Sr3CoRuO6 in C2/c, monoclinic was studied in r²SCAN+U, where its mean force-constant self-term for Sr equals 125 N/m, its mean force-constant self-term for Co equals 132 N/m, its mean force-constant self-term for Ru equals 531 N/m and its mean force-constant self-term for O equals 159 N/m.
Ba2CdBr6 in P21/c was studied in r²SCAN+rVV10, where its Ba RMS displacement per axis at 298 K equals 0.140 angstrom, its Cd RMS displacement per axis at 298 K equals 0.145 angstrom and its Br RMS displacement per axis at 298 K equals 0.148 angstrom.
CuAlF6 in R-3, rhombohedral (at 600 K) was studied in DFT (r2SCAN), where its percentage ratio of third-order to harmonic forces under classical thermal sampling equals 23, its 100 × τ_4ph⁻¹/τ_total⁻¹ for heat-carrying modes equals 10 and its percentage of lattice thermal conductivity from wave-like tunnelling equals 7.
CuTeSeCl in P21/c, monoclinic (at 300 K) was studied in r²SCAN+rVV10, where its 50% quantile of the κL-weighted phonon frequency distribution equals 25 cm^-1 and its 90% quantile of the κL-weighted phonon frequency distribution equals 53 cm^-1.